DFT results

According to DFT-HSE06, Ce-doped Pca21 HfO2, 6.25% of cation sites, with (010)-layered dopants occupying adjacent cation planes in sequence (zero stress, Hf30Ce2O64 supercell, single domain, axis 1 ∥ long axis, axis 3 ∥ P (fluorite reference)) (remark: not checked against measurements) has a piezoelectric tensor component e33 of -1.43 C/m², a piezoelectric tensor component e31 of -1.87 C/m², a piezoelectric tensor component e32 of -1.46 C/m², a piezoelectric tensor component e15 of -0.29 C/m² and a piezoelectric tensor component e24 of 0.53 C/m².
At the r2SCAN-D4//PBE0-D3(BJ) level, the gas-phase reaction Nb(OEt)5 → NbH(OEt)4 + MeCHO (remark: not checked against measurements; the saddle lies below the separated products) shows a one-step enthalpy of the transition state relative to the reactants at 298 K of 167.0 kJ/mol.